formula, symmetry, case, method, result, experiment
KMn2O4, P1, -, r²SCAN+U, largest atomic moment 3.29 μB; magnetisation 0.00 T; lead of parallel spins over the best other order -22 meV per magnetic atom, -
TaCu2RbO5, "P4/mmm, tetragonal", -, a study of an altermagnet's splitting in HSE06 (with r²SCAN+rVV10's k-mesh correction), mean altermagnetic splitting in HSE06 0.023 eV, -
FeInGe2O7, C2, -, r²SCAN+U, energy of formation -1.85 eV per atom, -
Sr(OH)2·H2O, Pm, compare: structure, RPBE, volume in RPBE 11.28 Å³ per atom; formation energy in RPBE -1.401 eV per atom, Sr(OH)2(H2O) (Pmc21): formation enthalpy -302.3 kcal/mol (298 K)